{"compound": "H3O⁺-mediated Si–N hydrolysis in the SiN_x cluster model Si(NH2)2(OH)-NH2 in aqueous acid", "system": "3 additional explicit water molecules, 1 M etchant, associative mechanism", "method": "DLPNO-CCSD(T)/CBS//B3LYP-D4 plus ωB97M-V/SMD solvation", "remark": "this method missed its lab check", "ΔG(IM2) relative to isolated reactants (adduct, T = 25 °C) [kJ/mol]": 0.1, "Gibbs free energy of the third intermediate (adduct) relative to the separated reactants at 25 °C [kJ/mol]": -84.9, "ΔG(TS4) vs. separated reactants (Si–N cleavage, 25 °C) [kJ/mol]": -47.5}
{"compound": "one adsorbed Bi atom on an Al(110) substrate", "method": "transition-state theory on PBEsol with r2SCAN+rVV10's prefactor", "remark": "the same calculation in r2SCAN+rVV10 missed its lab check on barriers; the prefactor is assumed, and may be tenfold off", "Γex per path for adatom exchange with a surface atom at 25 °C [s⁻¹]": 3.8, "Γex per path for adatom exchange with a surface atom at 100 °C [s⁻¹]": 760, "Γex per path for adatom exchange with a surface atom at 250 °C [s⁻¹]": 320000, "Γex per path for adatom exchange with a surface atom at 400 °C [s⁻¹]": 8.9e+06}
{"compound": "the aqueous cleavage of the Mo-O bond of MoO2(OH)-OMoO2OH (a cluster model of MoO3) by acid hydrolysis with H3O⁺", "system": "6 further explicit waters, etchant at 1 mol/L, hydrolysis", "method": "PBE0-D3(BJ)/SMD//B3LYP-D4", "remark": "this method missed its lab check; the metal has fewer neighbors than in many solids, so may react far more easily than its film; the metal may hold too few waters; ωB97M-V's barriers on metals are below measured ones; forms with a further bridge, which can be much lower, were left out", "ΔG‡ at 25 °C (maximum rise in G from the reactants or any prior minimum) [kJ/mol]": 52.0, "decadic logarithm of the Eyring–Polanyi rate per bond in s⁻¹ at 25 °C with etchant at 1 mol dm⁻³": 3.7}
{"compound": "In-Ga-O in the amorphous phase (In:Ga at. ratio 1:5)", "system": "O atom (bonded to 3 Ga; 3.90 Å from the defect) at interstitial H (charge -1; as a hydroxyl; nearest metals Ga at 2.2 Å, Ga at 2.3 Å, In at 2.7 Å, Ga at 3.3 Å and Ga at 3.6 Å)", "method": "DFT (r2SCAN)", "remark": "not checked against measurements; a learned potential made the glass; the structure isn't a minimum in HSE06; it may ionize in a larger cell; metals trap two of the electrons, and in HSE06 such forms are almost never as stable as charge +1; without the cell's charged background, about 0.2 eV higher per unit of positive charge; with the core hole its sign may differ", "initial-state O 1s core-level shift (CLS) from the mean O binding energy in the defect-free film [eV]": 0.74, "O 1s BE shift (initial state only, same atom, defective minus pristine) [eV]": 0.06}